* BaAgSn3 (space group I4mm): r2SCAN V/N 29.1 Å³ per atom